Computed values

crystal & space group & case & theory & result & experiment \\
\hline
cubic BaTiO$_{3}$ & Pm$\bar{3}$m & - & PBEsol & calculated bandgap 1.8 eV & band gap = 3.41 eV (thermal gap from high-temperature equilibrium conductivity (above 600 C), conductivity minimum vs PO2) \\
SiSn & P63mc & - & GFN1-xTB (tight binding) & S-wave velocity of the polycrystalline material 2.241 km/s; θ$_{D}$^el 248.2 K & - \\
trigonal In$_{3}$Ga$_{2}$AlN$_{6}$ & P3m1 & uniaxial strain ε = +1.5% along [11$\bar{2}$0] & PBEsol & elastic strain energy 1.705 meV/atom; σ (uniaxial, tension positive) 2.832 GPa & - \\
BaCaZr2O6 & Cmmm & - & PBEsol & cell volume per atom 14 Å^3/atom & - \\
monoclinic Ta$_{3}$Co$_{8}$Al & C2/m & at 4.5 GPa & PET-OMat-S (machine-learned potential) & cell volume per atom 12 Å^3/atom & - \\
tetragonal Lu$_{2}$ScAlO$_{6}$ & P4/mmm & - & MACE-MPA-0 (machine-learned potential) & cell volume per atom 11 Å^3/atom & - \\
orthorhombic TiMoSi$_{4}$ & Amm2 & under biaxial strain of +1% in the (001) plane & PET-MAD-S 1.6 (machine-learned potential) & cell volume per atom 14 Å^3/atom & - \\
orthorhombic PtCu$_{3}$Al$_{8}$ & C222 & - & PBEsol & ΔH$_{f}$ -0.3 eV per atom & - \\